DFT results

Within GGA-PBEsol, the band of the O-H stretch of weakly hydrogen-bonded OH bonded to Si (the lower in wavenumber of 2 such; one mode per cell) at the reacting site before the step O-H* + SiH3(NiPr2) → O-SiH3* + HNiPr2 on hydroxylated (101) face of α-cristobalite SiO2 with 4.9 OH nm⁻² present as single silanols (1.6 nm² cell) (remark: not checked against measurements) is found to have an IR band intensity per simulation cell (electric field along the surface normal) of 15 km/mol.